Computed values

Au3 Ca5 [#193] was studied in r²SCAN, where its Ca–Au nearest-neighbor distance equals 3.03 angstrom. Within r²SCAN, As2 Ni4 Tm1 [#136] is found to have a Ni–As nearest-neighbor distance of 2.37 angstrom and a Tm–As nearest-neighbor distance of 2.85 angstrom. RhPt3Sn [Cmcm] was studied in r²SCAN, where its Pt–Sn nearest-neighbor distance equals 2.76 angstrom, its nearest-neighbour Pt–Pt distance equals 2.79 angstrom and its Rh–Pt nearest-neighbor distance equals 2.80 angstrom. Ag3 Li1 Np2 S6 [#12] was studied in r²SCAN, where its Np–S nearest-neighbor distance equals 2.57 angstrom, its Ag–S nearest-neighbor distance equals 2.58 angstrom and its Li–S nearest-neighbor distance equals 2.67 angstrom.